Bi2CaSrZn (Cmc21, no. 36)
functional: PET-OMat-S+D3(BJ) (machine-learned potential)
B0: 34 GPa

AgIrMo5Ti (Pmm2, no. 25), Cd substituting for Ag, 1/4 substitution
functional: r²SCAN+SOC
density of states within about 0.4 eV of the Fermi energy: 0.927 states/eV per atom

AgBiSe3Sr (P21/m, no. 11), (010)-oriented surface, 6.3 Å slab
functional: HISS+SOC
CBM depth below vacuum: 4.11 eV

K2HgCl4 (C2/m), (001) surface, 13.8 Å film
functional: HSEsol
IP: 6.83 eV

SeS (P212121)
functional: DD-r²SCANH
computed widest band gap in the vicinity of the Fermi level: 2.087 eV
computed energy gap between occupied and unoccupied states: 2.087 eV

HfNb2O8Ti (Pmm2, no. 25), neutral Ti antisite on the Nb site (site 1 of 2), 24 atoms per supercell, pure elements as reference
functional: r²SCAN
E_f: -2.01 eV

Cd2S7Zn5 (R3m, no. 160), I substituting for S (site 5 of 7), 1/21 substitution
functional: GGA-PBEsol
substitution energy E_sub: 2.13 eV

inverse Heusler AlFeMn2 (F-43m, no. 216)
functional: r²SCAN
remark: doubtful
formation energy: -0.04 eV atom⁻¹

AsNi5Zn2 (I4/mmm, no. 139), (100)-oriented surface, 5.4 Å slab
functional: r²SCAN
computed band gap: 0.00 eV

Fe2InNiPt4 (Fmmm, no. 69)
functional: r²SCAN
formation energy: -0.35 eV atom⁻¹

MnNb8 (I4/mmm, no. 139), (100)-oriented surface, 9.7 Å slab
functional: optPBE-vdW
vacuum work function: 3.93 eV

Nb2C (niobium subcarbide) (P-3m1, no. 164), Ag substituting for Nb, 1/18 substitution
functional: r²SCAN+SOC
density of states within about 0.4 eV of the Fermi energy: 0.391 states/eV per atom

Au2Y3Zn (P4/mmm, no. 123)
functional: r²SCAN+SOC
formation energy: -0.78 eV atom⁻¹

O8RbS2Sc (P-3, no. 147), neutral H in an interstitial position, 36 atoms per supercell, pure elements as reference
functional: r²SCAN
E_f: 2.28 eV

LuScO2 (R-3m), S substituting for O, 12.5% S
functional: LC-ωPBE+SOC
remark: doubtful
computed widest band gap in the vicinity of the Fermi level: 4.699 eV
computed energy gap between occupied and unoccupied states: 4.699 eV

ordered InTe0.5Se0.5 (P-3m1, no. 164)
functional: PBEsol+D3(BJ)
computed lowest direct band-gap energy E_dir: 0.191 eV